| formula | space group | theory | result |
|---|---|---|---|
| Y3PtIn3Si2 | P-62m | r²SCAN | elastic modulus c11 131 GPa; elastic modulus c12 71.5 GPa; elastic modulus c13 60.3 GPa; elastic modulus c33 160 GPa; elastic modulus c44 70.5 GPa |
| Mn2Co3Ga | P-3m1 | r²SCAN | elastic modulus c11 347 GPa; elastic modulus c12 107 GPa; elastic modulus c13 76.4 GPa; elastic modulus c33 375 GPa; elastic modulus c44 95.0 GPa; elastic modulus c14 41.0 GPa |